Calculated properties

| formula | system | theory | remark | result |
|---|---|---|---|---|
| two-atom system of uncharged Li and Ne in free space | lowest electronic state found, relative to the separate atoms | scalar-relativistic r2SCAN | not checked against measurements | two-body interaction energy at 1.2 Å separation 3.447 eV; two-body interaction energy at 1.3 Å separation 2.100 eV; two-body interaction energy at 1.4 Å separation 1.299 eV; two-body interaction energy at 1.5 Å separation 0.825 eV; two-body interaction energy at 1.6 Å separation 0.545 eV; two-body interaction energy at 1.8 Å separation 0.279 eV |
| two-atom system of uncharged C and Bi in free space | lowest electronic state found, relative to the separate atoms | scalar-relativistic PBE0 | not checked against measurements; lacks spin-orbit coupling, which matters here | two-body interaction energy at 0.8 Å separation 169.6 eV; two-body interaction energy at 0.9 Å separation 106.2 eV; two-body interaction energy at 1 Å separation 67.20 eV; two-body interaction energy at 1.1 Å separation 42.19 eV; two-body interaction energy at 1.2 Å separation 25.70 eV; two-body interaction energy at 1.3 Å separation 14.75 eV |
| two-atom system of uncharged Co and As in free space | lowest electronic state found, relative to the separate atoms | scalar-relativistic PBE0 | not checked against measurements | two-body interaction energy at 0.6 Å separation 780.1 eV; two-body interaction energy at 0.7 Å separation 458.9 eV; two-body interaction energy at 0.8 Å separation 273.5 eV; two-body interaction energy at 0.9 Å separation 164.6 eV; two-body interaction energy at 1 Å separation 98.25 eV; two-body interaction energy at 1.1 Å separation 59.59 eV |
| an isolated pair of neutral V and Ga atoms | lowest electronic state found, relative to the separate atoms | scalar-relativistic CCSD(T) | not checked against measurements; less sure, as one determinant describes the pair poorly | two-body interaction energy at 1.5 Å separation 11.11 eV |
| an isolated pair of neutral Br and Cd atoms | lowest electronic state found, relative to the separate atoms | scalar-relativistic PBE0 | not checked against measurements | two-body interaction energy at 1.3 Å separation 50.35 eV; two-body interaction energy at 1.4 Å separation 32.79 eV; two-body interaction energy at 1.5 Å separation 21.12 eV; two-body interaction energy at 1.6 Å separation 13.26 eV; two-body interaction energy at 1.8 Å separation 4.382 eV; two-body interaction energy at 2 Å separation 0.428 eV |
| two-atom system of uncharged V and Xe in free space | lowest electronic state found, relative to the separate atoms | scalar-relativistic r2SCAN | not checked against measurements; r2SCAN's free V atom has a configuration that isn't the lowest in CCSD(T) | two-body interaction energy at 1 Å separation 181.9 eV; two-body interaction energy at 1.1 Å separation 120.9 eV; two-body interaction energy at 1.2 Å separation 81.85 eV; two-body interaction energy at 1.3 Å separation 55.85 eV; two-body interaction energy at 1.4 Å separation 38.64 eV; two-body interaction energy at 1.5 Å separation 26.77 eV |
| two-atom system of uncharged K and La in free space | lowest electronic state found, relative to the separate atoms | scalar-relativistic ωB97M-V | not checked against measurements | two-body interaction energy at 0.25 Å separation 10889.9 eV; two-body interaction energy at 0.3 Å separation 7019.0 eV; two-body interaction energy at 0.35 Å separation 4735.0 eV; two-body interaction energy at 0.4 Å separation 3333.3 eV; two-body interaction energy at 0.45 Å separation 2431.6 eV; two-body interaction energy at 0.5 Å separation 1810.0 eV |
| two-atom system of uncharged Na and Co in free space | lowest electronic state found, relative to the separate atoms | scalar-relativistic CCSD(T) | not checked against measurements; less sure, as one determinant describes the pair poorly | two-body interaction energy at 0.3 Å separation 2450.4 eV |
| two-atom system of uncharged Lu and Ir in free space | lowest electronic state found, relative to the separate atoms | scalar-relativistic PBE0 | not checked against measurements; lacks spin-orbit coupling, which matters here | two-body interaction energy at 1.1 Å separation 158.6 eV; two-body interaction energy at 1.2 Å separation 94.80 eV; two-body interaction energy at 1.3 Å separation 55.91 eV; two-body interaction energy at 1.4 Å separation 31.89 eV; two-body interaction energy at 1.5 Å separation 17.01 eV; two-body interaction energy at 1.6 Å separation 7.824 eV |
| an isolated pair of neutral B and P atoms | lowest electronic state found, relative to the separate atoms | scalar-relativistic PBE0 | not checked against measurements | two-body interaction energy at 0.3 Å separation 836.7 eV; two-body interaction energy at 0.35 Å separation 586.5 eV; two-body interaction energy at 0.4 Å separation 418.5 eV; two-body interaction energy at 0.45 Å separation 304.3 eV; two-body interaction energy at 0.5 Å separation 225.5 eV; two-body interaction energy at 0.6 Å separation 131.4 eV |
| two-atom system of uncharged In and I in free space | lowest electronic state found, relative to the separate atoms | scalar-relativistic PBE0 | not checked against measurements | two-body interaction energy at 2.4 Å separation -2.914 eV |
| two-atom system of uncharged C and Ga in free space | lowest electronic state found, relative to the separate atoms | scalar-relativistic MP2 | not checked against measurements | two-body interaction energy at 1.5 Å separation 0.112 eV; two-body interaction energy at 1.6 Å separation -1.385 eV |